DFT results

We ran r²SCAN on a (10-10)-oriented film of ZrNiAuAl (~11 Å thick, outermost Au replaced by Zn) and found that its density of electronic states g(E) within roughly 0.2 eV on either side of the Fermi level is 0.526 states/eV per atom.